Relaxed structures from a DFT study of interstitial H in amorphous In-Al-Zn oxide (In:Al:Zn = 3:1:2)

They can include metastable forms and reference structures, such as a clean host or a free molecule. Learned potentials proposed many of the starting structures, and made any amorphous part.

A periodic cell (Al11HIn33O88Zn22, charge +1), relaxed in r2SCAN:
155
Lattice="12.6124 0 0 0 12.6124 0 0 0 12.6124" pbc="T T T"
O 6.729 1.503 0.026
O 7.496 6.094 0.031
In 0.934 2.977 0.098
O 0.727 0.903 0.34
Al 8.635 4.747 0.273
O 10.242 5.452 0.348
In 8.826 8.146 0.319
Al 6.124 12.457 0.334
H 3.383 2.649 0.39
Zn 3.214 11.091 0.553
O 4.585 9.698 0.708
O 9.654 10.099 0.669
Zn 1.431 8.157 0.876
O 12.056 7.784 1.029
O 1.425 10.13 1.056
O 4.52 12.542 1.101
O 3.011 2.813 1.277
In 2.841 5.188 1.406
In 11.725 9.968 1.481
O 0.699 4.43 1.565
O 7.132 11.666 1.571
In 9.215 12.05 1.746
Zn 7.012 2.37 1.834
O 7.933 4.128 1.755
O 4.895 5.505 1.822
In 11.684 5.804 1.837
In 6.863 6.195 2.04
O 2.406 7.173 2.149
O 11.355 12.014 2.138
Zn 0.479 0.399 2.18
O 8.764 7.24 2.158
In 5.733 10.291 2.368
In 3.825 1.272 2.537
Zn 4.124 7.852 2.594
O 6.052 8.197 2.667
O 8.599 1.529 2.792
O 2.251 12.341 2.906
Zn 2.034 10.353 2.972
O 5.524 2.579 3.054
Zn 9.122 3.527 3.198
O 10.79 4.415 3.162
O 10.512 9.264 3.218
Zn 1.014 3.57 3.424
O 2.662 4.612 3.525
O 3.772 9.749 3.501
O 0.238 10.146 3.507
O 0.616 1.705 3.64
Al 9.288 8.09 3.567
O 0.014 6.455 3.74
In 4.763 4.726 3.791
Zn 11.335 11.411 4.02
O 6.744 5.76 4.053
O 9.299 11.808 4.101
Al 8.819 0.886 4.43
O 4.202 6.829 4.423
In 12.079 8.448 4.44
O 5.947 11.002 4.364
In 2.096 6.508 4.507
O 3.797 1.303 4.613
O 8.046 8.807 4.597
O 10.142 7.109 4.831
In 6.125 7.718 4.822
In 2.077 0.199 4.991
O 8.282 3.777 5.016
In 11.317 5.277 4.956
Al 4.417 10.354 5.042
Zn 7.805 10.803 4.954
In 5.71 1.892 5.141
O 10.092 1.886 5.204
O 0.308 3.875 5.346
O 7.452 0.836 5.518
In 12.155 1.855 5.461
O 1.225 8.145 5.524
O 12.397 12.289 5.494
O 5.536 4.039 5.595
Al 7.147 4.965 5.655
O 3.227 11.25 5.988
O 5.084 9.106 6.137
Al 9.35 3.163 6.244
O 7.279 6.711 6.335
O 2.466 5.596 6.399
In 9.176 8.196 6.426
O 11.229 9.203 6.385
O 1.518 1.603 6.54
O 10.417 4.497 6.622
Zn 11.519 11.06 6.775
O 8.162 10.075 6.906
In 1.774 3.735 6.957
O 5.505 1.9 7.277
In 0.474 8.574 7.422
O 7.316 4.538 7.521
Zn 5.202 3.97 7.566
O 10.031 12.022 7.65
O 11.69 1.647 7.674
O 8.938 2.209 7.676
In 3.409 6.862 7.728
Zn 7.207 1.19 7.761
In 6.188 9.795 7.761
O 0.627 10.761 7.909
In 0.724 0.276 8.038
In 2.942 10.636 8.046
Zn 10.7 5.736 8.13
O 5.14 5.912 8.141
Al 6.877 6.358 8.078
Al 10.133 1.042 8.227
O 12.426 6.749 8.154
O 9.483 7.201 8.157
O 2.469 8.634 8.152
Zn 3.982 1.481 8.32
O 3.426 3.391 8.322
Al 8.705 11.079 8.287
O 7.17 11.952 8.478
O 2.728 0.037 8.618
O 6.822 8.096 8.647
O 0.66 4.08 8.723
O 4.796 10.475 9.131
Al 0.64 5.75 9.33
In 8.284 3.923 9.352
O 10.368 4.294 9.427
O 2.379 6.077 9.433
In 11.936 2.753 9.558
O 7.591 5.929 9.735
O 9.161 10.151 9.665
O 7.305 2.069 9.786
In 8.595 8.068 9.831
Zn 5.681 12.179 9.792
O 0.434 0.86 10.036
O 10.243 1.178 9.97
O 4.579 1.101 10.241
In 3.248 4.282 10.295
In 2.501 0.643 10.773
O 5.264 4.276 10.853
O 12.422 5.788 10.855
Zn 5.77 2.441 11.001
O 4.576 7.653 10.988
In 6.043 6.213 11.128
Zn 2.707 7.192 11.108
O 2.399 2.651 11.261
Zn 10.893 4.669 11.33
O 10.159 8.116 11.298
Zn 10.153 10.252 11.302
O 2.65 11.305 11.317
In 8.605 1.571 11.375
In 5.447 9.501 11.392
O 8.687 3.652 11.542
O 1.203 8.332 11.48
O 7.295 8.479 11.523
O 6.164 11.47 11.509
O 11.758 2.874 11.65
Zn 11.977 7.487 11.615
Zn 1.063 10.278 11.55
In 11.672 0.465 11.722
O 11.886 10.94 11.787
O 2.68 5.432 12.01
O 9.725 0.379 12.556

A periodic cell (Al11HIn33O88Zn22, charge +1), relaxed in HSE06:
155
Lattice="12.6124 0 0 0 12.6124 0 0 0 12.6124" pbc="T T T"
O 6.745 1.46 0.011
O 7.438 6.056 0.038
In 0.91 2.981 0.08
O 0.656 0.944 0.348
Al 8.623 4.761 0.287
In 8.989 8.12 0.344
Al 6.158 12.416 0.336
H 3.328 2.627 0.38
O 10.215 5.511 0.353
Zn 3.241 11.106 0.571
O 9.765 10.089 0.658
O 4.564 9.668 0.787
Zn 1.428 8.155 0.896
O 12.052 7.764 1.028
O 1.37 10.124 1.086
O 4.598 12.489 1.187
O 3.013 2.788 1.285
In 2.854 5.174 1.408
O 0.705 4.422 1.549
O 7.193 11.593 1.528
In 11.747 9.943 1.552
In 9.255 12.05 1.719
Zn 7.021 2.363 1.827
O 7.939 4.121 1.758
O 4.899 5.473 1.832
In 11.698 5.79 1.828
In 6.838 6.217 2.037
O 2.41 7.15 2.144
Zn 0.468 0.42 2.174
O 8.733 7.247 2.163
O 11.362 11.995 2.153
In 5.746 10.31 2.394
In 3.859 1.277 2.534
Zn 4.096 7.897 2.62
O 6.04 8.21 2.689
O 8.614 1.515 2.769
O 2.252 12.365 2.89
Zn 2.006 10.386 2.999
O 5.54 2.567 3.053
O 10.793 4.414 3.141
Zn 9.121 3.523 3.197
O 10.512 9.203 3.217
Zn 1.015 3.564 3.425
O 2.662 4.609 3.523
O 3.753 9.767 3.499
Al 9.271 8.063 3.588
O 0.216 10.135 3.558
O 0.613 1.698 3.666
O 12.61 6.443 3.737
In 4.758 4.743 3.798
O 6.738 5.775 4.049
Zn 11.342 11.444 4.043
O 9.304 11.811 4.099
Al 8.818 0.887 4.412
O 4.183 6.826 4.421
O 5.944 11.026 4.356
In 2.083 6.491 4.503
In 12.054 8.425 4.459
O 3.809 1.317 4.6
O 8.05 8.806 4.619
In 6.108 7.716 4.816
In 11.299 5.261 4.935
O 10.124 7.093 4.855
In 2.072 0.258 4.964
O 8.285 3.805 5.016
Al 4.412 10.375 5.02
Zn 7.807 10.814 4.958
In 5.717 1.904 5.138
O 10.084 1.904 5.183
O 0.293 3.872 5.344
O 7.446 0.847 5.481
In 12.137 1.862 5.469
O 1.185 8.098 5.528
O 12.379 12.307 5.52
O 5.537 4.047 5.584
Al 7.14 4.982 5.656
O 3.195 11.272 5.92
O 5.083 9.118 6.09
Al 9.342 3.169 6.237
O 7.241 6.726 6.338
O 2.453 5.585 6.397
In 9.166 8.208 6.436
O 11.218 9.193 6.397
O 1.504 1.618 6.533
O 10.421 4.497 6.61
Zn 11.509 11.054 6.798
O 8.134 10.088 6.921
In 1.752 3.738 6.959
O 5.508 1.915 7.267
In 0.469 8.568 7.418
O 7.315 4.557 7.522
Zn 5.191 3.983 7.559
O 11.677 1.65 7.667
O 8.934 2.211 7.661
In 3.382 6.844 7.725
In 6.176 9.747 7.73
O 10.027 12.016 7.673
Zn 7.193 1.212 7.814
In 2.913 10.649 7.943
O 0.63 10.768 7.886
In 0.71 0.288 8.024
Zn 10.692 5.755 8.112
O 5.126 5.928 8.136
Al 6.868 6.367 8.085
O 2.469 8.634 8.095
Al 10.121 1.044 8.222
O 12.414 6.775 8.198
O 9.427 7.189 8.151
Zn 3.978 1.479 8.296
O 3.406 3.392 8.317
Al 8.69 11.085 8.308
O 7.211 12.002 8.545
O 2.701 0.04 8.589
O 0.652 4.095 8.72
O 6.813 8.097 8.681
O 4.755 10.547 8.926
In 8.293 3.947 9.344
Al 0.637 5.756 9.345
O 10.36 4.319 9.418
O 2.379 6.077 9.446
In 11.913 2.777 9.535
O 7.565 5.922 9.746
O 9.165 10.124 9.651
O 7.335 2.118 9.801
In 8.592 8.067 9.848
Zn 5.635 12.093 9.787
O 0.443 0.914 10.005
O 10.244 1.208 9.96
O 4.576 1.066 10.209
In 3.216 4.258 10.293
In 2.497 0.652 10.721
O 5.228 4.214 10.821
O 12.44 5.773 10.874
Zn 5.767 2.386 10.982
In 6.018 6.097 11.134
Zn 2.76 7.185 11.12
O 4.657 7.628 11.07
O 2.413 2.636 11.293
Zn 10.874 4.688 11.336
O 10.215 8.103 11.262
Zn 10.21 10.229 11.262
In 8.63 1.608 11.379
O 2.628 11.372 11.389
O 1.259 8.336 11.503
O 6.084 11.402 11.528
O 11.758 2.908 11.617
O 8.72 3.676 11.554
Zn 12.036 7.492 11.604
O 7.442 8.514 11.61
In 5.578 9.395 11.602
Zn 1.071 10.287 11.571
O 11.914 11.001 11.63
In 11.674 0.478 11.674
O 2.73 5.424 12.015
O 9.739 0.398 12.542

A periodic cell (Al11HIn33O88Zn22, charge -1), relaxed in r2SCAN:
155
Lattice="12.6124 0 0 0 12.6124 0 0 0 12.6124" pbc="T T T"
O 7.524 6.117 0.023
O 6.735 1.524 0.057
In 1.071 2.935 0.118
O 0.758 0.844 0.284
Al 8.673 4.778 0.279
O 10.277 5.471 0.343
In 8.775 8.168 0.317
Al 6.138 12.476 0.409
Zn 3.195 11.145 0.627
O 4.541 9.709 0.731
O 9.642 10.102 0.665
Zn 1.442 8.124 0.863
O 12.058 7.794 1.018
O 1.4 10.098 1.079
O 4.546 12.542 1.184
O 2.81 2.849 1.38
In 2.872 5.068 1.385
In 11.727 9.957 1.489
O 0.66 4.448 1.553
O 7.948 4.156 1.749
O 7.134 11.686 1.661
In 9.224 12.033 1.742
O 4.926 5.454 1.781
In 11.703 5.816 1.844
Zn 7.015 2.401 1.853
In 6.864 6.193 2.036
Zn 0.496 0.385 2.138
O 2.42 7.101 2.092
O 11.364 12.011 2.12
O 8.749 7.264 2.166
In 5.684 10.294 2.397
In 3.758 1.39 2.471
Zn 4.12 7.824 2.538
O 6.051 8.183 2.633
O 8.632 1.574 2.772
O 2.243 12.318 2.861
Zn 2.016 10.33 2.999
O 5.531 2.611 3.068
Zn 9.113 3.552 3.214
O 10.752 4.471 3.178
O 10.511 9.248 3.2
Zn 1.097 3.503 3.33
O 3.727 9.681 3.517
O 0.219 10.167 3.541
O 0.596 1.673 3.63
O 2.668 4.617 3.577
Al 9.271 8.106 3.588
O 0.014 6.488 3.742
In 4.775 4.704 3.776
O 6.761 5.742 4.044
Zn 11.345 11.448 4.024
O 9.33 11.817 4.076
O 4.217 6.786 4.341
Al 8.843 0.895 4.392
O 5.891 10.82 4.422
In 2.108 6.514 4.476
In 12.062 8.46 4.462
O 3.813 1.261 4.572
O 8.041 8.841 4.626
In 6.117 7.717 4.797
O 10.139 7.135 4.857
In 2.079 0.177 4.951
O 8.265 3.746 5.038
In 11.343 5.297 4.962
Zn 7.74 10.954 5.047
In 5.715 1.846 5.147
Al 4.337 10.224 5.113
O 10.095 1.889 5.212
O 0.329 3.881 5.315
O 7.423 0.696 5.381
In 12.17 1.879 5.462
O 1.238 8.157 5.514
O 12.394 12.311 5.517
O 5.543 4.026 5.598
Al 7.145 4.963 5.658
O 3.074 11.148 5.949
O 4.891 8.855 6.162
Al 9.362 3.168 6.257
O 7.272 6.706 6.31
O 2.482 5.646 6.394
In 9.152 8.271 6.443
O 11.229 9.228 6.389
O 1.543 1.611 6.513
O 10.419 4.514 6.616
Zn 11.512 11.079 6.801
In 1.808 3.763 6.912
O 8.164 10.175 6.94
H 5.399 11.366 6.987
O 5.545 1.907 7.28
In 0.511 8.63 7.412
O 7.324 4.565 7.54
Zn 5.221 4.001 7.564
O 11.707 1.688 7.681
O 8.935 2.217 7.68
In 3.463 6.955 7.659
In 6.079 9.86 7.685
O 10.074 12.05 7.697
O 0.621 10.773 7.928
In 0.743 0.275 7.995
Zn 7.184 1.285 7.988
Zn 10.707 5.766 8.128
O 5.147 5.946 8.138
Al 6.873 6.411 8.056
O 12.425 6.801 8.116
O 9.45 7.208 8.144
In 3.035 10.668 8.082
O 2.488 8.686 8.18
Al 10.152 1.079 8.252
Zn 4.021 1.499 8.347
O 3.452 3.404 8.284
Al 8.726 11.129 8.344
O 2.752 0.052 8.615
O 0.65 4.132 8.643
O 6.827 8.177 8.554
O 7.373 12.144 8.773
Al 0.657 5.793 9.273
In 8.319 4.011 9.381
O 10.405 4.314 9.43
O 2.397 6.114 9.382
O 4.806 10.39 9.374
In 12.041 2.764 9.581
O 7.565 6 9.734
O 9.233 10.126 9.653
O 7.283 2.215 9.842
In 8.557 8.103 9.819
Zn 5.721 12.141 9.873
O 0.403 0.786 9.999
O 10.247 1.236 9.993
O 4.595 1.096 10.265
In 3.24 4.306 10.267
In 2.483 0.655 10.779
O 12.425 5.828 10.793
O 5.251 4.299 10.852
O 2.206 2.679 10.994
Zn 5.727 2.462 11.073
Zn 2.681 7.172 11.101
O 4.548 7.633 11.055
In 6.028 6.23 11.155
Zn 10.962 4.65 11.349
O 10.125 8.101 11.309
Zn 10.178 10.227 11.304
In 8.598 1.597 11.373
In 5.375 9.534 11.383
O 2.651 11.339 11.381
O 1.192 8.341 11.471
O 7.25 8.504 11.509
O 8.739 3.679 11.559
Zn 11.958 7.491 11.611
Zn 1.076 10.287 11.583
O 6.198 11.48 11.609
In 11.665 0.474 11.709
O 11.838 2.878 11.667
O 11.888 10.937 11.805
O 2.645 5.408 11.991
O 9.716 0.395 12.557

A periodic cell (Al11HIn33O88Zn22, charge -1), relaxed in HSE06:
155
Lattice="12.6124 0 0 0 12.6124 0 0 0 12.6124" pbc="T T T"
O 6.752 1.517 0.042
O 7.488 6.112 0.025
In 1.063 2.927 0.124
O 0.692 0.875 0.314
Al 8.661 4.798 0.284
In 8.8 8.187 0.314
O 10.264 5.487 0.352
Al 6.155 12.47 0.395
Zn 3.216 11.167 0.627
O 4.566 9.744 0.717
O 9.686 10.104 0.661
Zn 1.425 8.136 0.885
O 12.047 7.784 1.031
O 1.357 10.104 1.095
O 4.57 12.571 1.181
In 2.86 5.079 1.404
O 2.719 2.843 1.511
O 0.655 4.455 1.534
In 11.718 9.931 1.539
O 7.159 11.663 1.627
O 7.939 4.164 1.745
In 9.239 12.045 1.719
Zn 7.013 2.406 1.845
O 4.913 5.429 1.802
In 11.707 5.805 1.843
In 6.836 6.201 2.031
Zn 0.487 0.377 2.149
O 2.418 7.1 2.091
O 11.356 11.983 2.134
O 8.707 7.289 2.151
In 5.707 10.285 2.38
In 3.78 1.383 2.477
Zn 4.086 7.845 2.605
O 6.026 8.182 2.65
O 8.633 1.575 2.762
O 2.248 12.318 2.866
Zn 1.996 10.343 3.014
O 5.528 2.608 3.064
Zn 9.106 3.556 3.206
O 10.743 4.48 3.163
O 10.501 9.215 3.212
Zn 1.168 3.444 3.283
O 3.732 9.708 3.503
O 2.664 4.637 3.599
Al 9.259 8.079 3.591
O 0.2 10.137 3.565
O 0.602 1.648 3.66
In 4.765 4.717 3.787
O 0.004 6.475 3.751
O 6.749 5.751 4.039
Zn 11.341 11.451 4.038
O 9.316 11.828 4.071
Al 8.837 0.907 4.385
O 4.196 6.785 4.373
O 5.906 10.874 4.377
In 2.09 6.492 4.512
In 12.041 8.434 4.478
O 3.82 1.266 4.568
O 8.04 8.824 4.631
In 6.11 7.706 4.799
In 2.085 0.202 4.946
In 11.346 5.265 4.944
O 10.129 7.116 4.86
O 8.28 3.775 5.037
Zn 7.758 10.917 5.014
In 5.713 1.862 5.138
Al 4.37 10.266 5.081
O 10.099 1.903 5.194
O 0.325 3.857 5.334
O 7.426 0.757 5.381
In 12.167 1.868 5.469
O 1.204 8.121 5.525
O 12.377 12.308 5.526
O 5.547 4.031 5.588
Al 7.144 4.97 5.656
O 3.083 11.162 5.915
O 4.946 8.907 6.11
Al 9.369 3.174 6.248
O 7.26 6.704 6.307
O 2.461 5.627 6.424
In 9.154 8.262 6.44
O 11.224 9.214 6.395
O 1.543 1.597 6.526
O 10.431 4.516 6.609
Zn 11.514 11.066 6.818
In 1.776 3.752 6.933
O 8.155 10.165 6.931
H 5.346 11.357 7.02
O 5.543 1.921 7.267
In 0.516 8.629 7.413
O 7.324 4.571 7.541
Zn 5.209 4.004 7.555
O 11.708 1.669 7.678
O 8.949 2.216 7.665
In 3.426 6.91 7.704
In 6.085 9.845 7.676
O 10.068 12.04 7.705
O 0.624 10.768 7.917
In 0.752 0.263 8.001
Zn 7.192 1.295 7.961
In 3.078 10.66 8.03
Zn 10.709 5.78 8.119
O 5.141 5.95 8.124
Al 6.87 6.411 8.052
O 9.432 7.21 8.141
O 2.51 8.686 8.128
Al 10.15 1.071 8.243
O 12.434 6.819 8.154
Zn 4.017 1.497 8.318
O 3.431 3.403 8.292
Al 8.714 11.124 8.332
O 2.762 0.023 8.595
O 6.826 8.172 8.553
O 0.648 4.131 8.672
O 7.366 12.147 8.739
Al 0.649 5.792 9.302
In 8.321 4.025 9.375
O 10.394 4.327 9.424
O 2.391 6.1 9.418
O 4.812 10.357 9.369
In 12 2.772 9.556
O 9.211 10.122 9.641
O 7.551 5.998 9.734
O 7.322 2.225 9.838
In 8.549 8.108 9.816
Zn 5.728 12.111 9.855
O 0.44 0.842 9.981
O 10.258 1.246 9.983
O 4.613 1.08 10.219
In 3.232 4.285 10.285
In 2.514 0.653 10.736
O 5.243 4.279 10.835
O 12.417 5.833 10.811
Zn 5.742 2.44 11.04
O 2.308 2.648 11.098
In 6.019 6.191 11.148
Zn 2.702 7.16 11.135
O 4.579 7.62 11.086
O 10.126 8.107 11.299
Zn 10.197 10.223 11.279
In 8.622 1.628 11.381
Zn 10.954 4.652 11.36
In 5.407 9.52 11.386
O 2.625 11.378 11.415
O 1.212 8.341 11.493
O 7.287 8.528 11.519
O 11.861 2.898 11.633
O 8.748 3.701 11.563
Zn 11.966 7.501 11.619
Zn 1.068 10.292 11.602
O 6.192 11.475 11.598
In 11.677 0.485 11.679
O 11.892 10.983 11.698
O 2.674 5.391 12.009
O 9.735 0.424 12.552

A periodic cell (Al11HIn33O88Zn22, charge -1), relaxed in r2SCAN:
155
Lattice="12.6124 0 0 0 12.6124 0 0 0 12.6124" pbc="T T T"
O 9.747 0.502 0.037
O 6.726 1.523 0.038
O 7.444 6.108 0.017
In 1.003 2.888 0.175
O 0.755 0.783 0.284
Al 8.616 4.795 0.261
In 8.875 8.383 0.312
Al 6.105 12.483 0.343
O 10.242 5.433 0.352
Zn 3.189 11.152 0.609
O 4.551 9.726 0.71
Zn 1.425 8.139 0.933
O 9.68 10.155 0.934
O 12.027 7.786 1.051
O 1.388 10.127 1.076
O 4.512 12.583 1.116
In 2.828 5.109 1.417
O 2.731 2.881 1.459
O 0.638 4.486 1.546
In 11.719 9.952 1.529
O 7.112 11.684 1.567
Zn 6.995 2.42 1.833
O 7.925 4.18 1.757
O 4.881 5.619 1.843
In 9.214 12.065 1.761
In 11.654 5.819 1.875
In 6.894 6.262 2.036
O 8.799 7.323 2.115
Zn 0.501 0.369 2.158
O 2.396 7.143 2.176
O 11.389 12.018 2.155
In 3.758 1.409 2.448
In 5.707 10.311 2.361
Zn 4.141 7.781 2.564
O 6.051 8.225 2.662
O 8.561 1.58 2.805
O 2.266 12.326 2.865
O 5.504 2.67 3.04
Zn 2.047 10.341 2.982
Zn 9.088 3.571 3.216
O 10.741 4.472 3.211
Zn 1.135 3.515 3.334
O 10.552 9.294 3.373
O 3.783 9.746 3.502
O 0.614 1.692 3.622
O 2.658 4.687 3.602
Al 9.314 8.097 3.584
O 0.28 10.116 3.56
In 4.757 4.78 3.795
O 0.009 6.511 3.792
Zn 11.314 11.377 4.014
O 6.75 5.789 4.051
O 9.264 11.839 4.08
Al 8.787 0.91 4.426
O 5.952 11.015 4.353
O 3.786 1.33 4.547
O 4.197 6.878 4.452
In 2.077 6.553 4.566
In 12.104 8.473 4.586
O 8.037 8.792 4.587
In 6.114 7.749 4.826
In 2.071 0.222 4.935
O 10.106 7.088 4.868
Zn 7.81 10.783 4.912
O 8.249 3.788 5.039
In 11.351 5.295 5
Al 4.422 10.38 5.028
In 5.674 1.925 5.125
O 10.072 1.893 5.197
O 0.321 3.87 5.325
In 12.142 1.876 5.433
O 12.354 12.321 5.437
O 7.421 0.879 5.514
O 5.519 4.072 5.602
Al 7.127 4.99 5.667
O 1.174 8.107 5.748
O 3.242 11.296 5.957
O 5.069 9.141 6.141
Al 9.334 3.157 6.242
O 7.238 6.726 6.348
O 2.512 5.581 6.413
O 1.522 1.61 6.499
In 9.16 8.194 6.456
O 11.162 9.225 6.453
O 10.407 4.47 6.624
Zn 11.542 11.088 6.742
O 8.122 10.096 6.845
In 1.766 3.738 6.939
O 5.49 1.902 7.27
O 7.277 4.56 7.548
Zn 5.171 4.012 7.571
O 10.027 12.053 7.615
O 11.688 1.673 7.679
O 8.919 2.211 7.678
In 0.328 8.581 7.692
Zn 7.191 1.191 7.759
In 3.343 6.904 7.752
In 6.176 9.828 7.761
O 0.68 10.867 7.771
In 0.741 0.328 8.015
O 12.412 6.568 8.042
In 2.907 10.656 7.993
O 5.098 5.963 8.145
Al 6.838 6.384 8.094
Al 10.134 1.062 8.231
Zn 10.658 5.679 8.157
O 9.415 7.136 8.17
Al 8.716 11.073 8.217
Zn 3.982 1.5 8.347
O 3.424 3.4 8.306
O 2.427 8.666 8.262
O 7.187 11.942 8.493
O 2.73 0.059 8.635
O 6.804 8.127 8.648
O 0.671 4.003 8.728
O 4.769 10.518 9.098
Al 0.613 5.677 9.3
In 8.257 3.934 9.371
O 2.339 6.058 9.442
H 12.078 9.075 9.376
O 10.358 4.236 9.467
O 9.257 10.035 9.473
In 11.98 2.697 9.634
O 7.297 2.059 9.798
O 7.532 5.945 9.761
Zn 5.653 12.195 9.789
In 8.547 8.035 9.864
O 0.376 0.757 10.034
O 10.224 1.152 9.98
O 4.552 1.112 10.27
In 3.211 4.248 10.304
Zn 10.92 9.815 10.411
In 2.457 0.632 10.8
O 5.253 4.241 10.782
O 12.416 5.758 10.834
Zn 5.761 2.424 11.034
O 4.585 7.678 10.975
O 2.189 2.653 11.087
Zn 2.715 7.181 11.108
In 5.967 6.165 11.158
O 10.179 8.083 11.281
O 2.684 11.297 11.346
In 8.613 1.585 11.387
Zn 10.925 4.607 11.376
In 5.43 9.527 11.409
O 6.136 11.5 11.511
O 8.634 3.67 11.552
O 1.23 8.292 11.561
O 7.314 8.575 11.551
Zn 1.113 10.247 11.589
In 11.637 0.367 11.734
O 11.783 2.83 11.715
Zn 12.004 7.426 11.656
O 11.894 10.854 11.698
O 2.808 5.447 12.017

A periodic cell (Al11HIn33O88Zn22, charge -1), relaxed in HSE06:
155
Lattice="12.6124 0 0 0 12.6124 0 0 0 12.6124" pbc="T T T"
O 9.764 0.501 0.009
O 6.747 1.485 0.015
O 7.375 6.052 0.02
In 0.998 2.89 0.163
O 0.679 0.825 0.302
Al 8.603 4.802 0.27
In 9.017 8.382 0.336
Al 6.131 12.451 0.339
O 10.218 5.474 0.355
Zn 3.211 11.197 0.636
O 4.536 9.734 0.784
Zn 1.408 8.145 0.946
O 9.776 10.171 0.92
O 12.015 7.771 1.051
O 1.322 10.125 1.116
O 4.569 12.587 1.162
In 2.83 5.114 1.42
O 2.669 2.869 1.546
O 0.642 4.492 1.519
O 7.156 11.626 1.531
In 11.741 9.931 1.64
In 9.252 12.067 1.736
Zn 7.006 2.41 1.823
O 7.93 4.168 1.758
O 4.876 5.569 1.856
In 11.664 5.808 1.864
In 6.859 6.269 2.027
O 8.756 7.332 2.108
Zn 0.493 0.389 2.16
O 2.396 7.13 2.158
O 11.393 12.017 2.191
In 5.732 10.317 2.388
In 3.791 1.42 2.453
Zn 4.096 7.836 2.617
O 6.028 8.227 2.676
O 8.581 1.561 2.776
O 2.271 12.34 2.854
O 5.517 2.657 3.034
Zn 2.013 10.371 3.017
Zn 9.09 3.567 3.212
O 10.741 4.476 3.19
Zn 1.188 3.473 3.292
O 10.548 9.211 3.36
O 3.759 9.753 3.502
O 2.656 4.698 3.611
Al 9.291 8.051 3.599
O 0.249 10.122 3.627
O 0.621 1.676 3.66
In 4.748 4.796 3.807
O 12.606 6.503 3.795
O 6.745 5.802 4.046
Zn 11.326 11.444 4.054
O 9.27 11.835 4.076
O 5.945 11.028 4.345
Al 8.788 0.908 4.402
O 3.804 1.344 4.542
O 4.175 6.874 4.46
In 2.056 6.528 4.582
In 12.074 8.45 4.602
O 8.035 8.785 4.6
In 6.101 7.741 4.819
In 2.076 0.278 4.918
O 10.079 7.058 4.89
Zn 7.811 10.788 4.913
O 8.244 3.801 5.034
In 11.342 5.271 4.979
Al 4.414 10.39 5.009
In 5.689 1.936 5.12
O 10.07 1.905 5.17
O 0.313 3.869 5.34
In 12.132 1.892 5.446
O 7.418 0.883 5.467
O 12.341 12.345 5.487
O 5.521 4.079 5.593
Al 7.124 5.002 5.666
O 1.14 8.076 5.741
O 3.208 11.308 5.895
O 5.07 9.145 6.096
Al 9.322 3.152 6.229
O 7.204 6.736 6.35
O 2.502 5.575 6.428
O 1.518 1.625 6.503
In 9.152 8.201 6.46
O 11.149 9.213 6.453
O 10.403 4.461 6.605
O 8.095 10.103 6.849
Zn 11.538 11.073 6.777
In 1.747 3.742 6.949
O 5.501 1.915 7.256
O 7.283 4.574 7.548
Zn 5.166 4.021 7.565
O 10.025 12.041 7.641
O 11.674 1.678 7.672
O 8.915 2.2 7.657
In 0.333 8.556 7.681
In 6.165 9.782 7.729
Zn 7.177 1.21 7.824
In 3.334 6.889 7.757
O 0.673 10.881 7.781
In 2.875 10.665 7.906
In 0.729 0.341 8.005
O 12.413 6.55 8.043
Zn 10.648 5.691 8.127
Al 6.839 6.388 8.099
Al 10.125 1.059 8.223
O 5.093 5.973 8.153
O 9.368 7.124 8.162
O 2.43 8.664 8.196
Al 8.696 11.075 8.223
Zn 3.982 1.496 8.314
O 3.414 3.4 8.3
O 7.215 11.974 8.54
O 2.712 0.063 8.606
O 6.795 8.127 8.677
O 0.692 4.002 8.758
O 4.728 10.58 8.903
Al 0.614 5.68 9.308
H 12.1 9.03 9.333
In 8.267 3.959 9.369
O 9.245 10.004 9.441
O 10.35 4.262 9.456
O 2.342 6.065 9.457
In 11.944 2.724 9.61
O 7.331 2.102 9.805
O 7.515 5.94 9.771
Zn 5.614 12.103 9.783
In 8.544 8.029 9.878
O 0.398 0.832 10.008
O 10.229 1.18 9.969
O 4.569 1.072 10.225
In 3.186 4.232 10.295
Zn 10.92 9.831 10.351
In 2.471 0.639 10.74
O 5.222 4.189 10.754
O 12.422 5.775 10.834
Zn 5.761 2.377 11.005
Zn 2.748 7.172 11.129
O 4.646 7.66 11.061
O 2.278 2.631 11.165
In 5.94 6.072 11.151
O 10.218 8.091 11.25
In 8.638 1.616 11.39
Zn 10.92 4.637 11.382
O 2.655 11.363 11.419
O 11.922 10.922 11.531
O 6.077 11.433 11.527
O 8.664 3.686 11.558
Zn 12.044 7.454 11.641
O 1.273 8.309 11.576
O 7.431 8.585 11.626
In 5.545 9.43 11.607
Zn 1.108 10.267 11.616
In 11.645 0.382 11.687
O 11.802 2.879 11.681
O 2.844 5.431 12.02
